Calculated properties

Crystal & Symmetry & System & Theory & Remark & Result \\
\hline
LuBeAlO4 (lutetium beryllium aluminum oxide) & Pnma & - & hybrid DFT (HSE06) & - & calculated direct band gap 6.63 eV; calculated band gap in the presence of spin-orbit coupling 6.60 eV; D_calc 6.45 g/cm3; energy above the lowest-energy combination of other phases 23 meV per atom \\
Sc7Ga(AsO4)8 & C2/m & neutral oxygen-site vacancy & DFT (r2SCAN) & - & total magnetic moment difference (cell with one vacancy minus perfect cell) 0.00 μ_B \\
Mg2IrO4 (magnesium iridium oxide) & Imma & - & DFT (r2SCAN) & - & mean atomic volume 11.0 A^3/atom \\
La4Nd2O9 & C2/m & - & hybrid DFT (HSE06) & 4f levels left out & calculated E_gap 5.28 eV \\
Ca4Lu2O7 (calcium lutetium oxide) & P-1 & - & DFT (r2SCAN) & - & magnetization M 0.00 μ_B/atom \\
BaSb2 (barium antimonide) & P21/m & - & DFT (r2SCAN) & - & magnetization M 0.00 μ_B/atom \\
NiMn3O8·4H2O & P-1 & (001) surface & r²SCAN+rVV10 & - & semilocal ionization energy 7.99 eV; semilocal EA 6.79 eV \\
HfPd2Zn intermetallic & Fm-3m & neutral zinc-site vacancy, Zn-rich chemical potentials & DFT (r2SCAN) & - & defect formation enthalpy ΔHf 1.99 eV \\